Calculated properties

PuPO (#63)
functional: r²SCAN
electron occupation of the 6d subshell per plutonium atom: 1.5
centre of gravity of the occupied Pu 6d states with respect to the Fermi energy: -4.62 eV
electron occupation of the 5f subshell per plutonium atom: 5.2
centre of gravity of the occupied Pu 5f states with respect to the Fermi energy: -1.36 eV
electron occupation of the 3p subshell per phosphorus atom: 3.3
centre of gravity of the occupied P 3p states with respect to the Fermi energy: -3.81 eV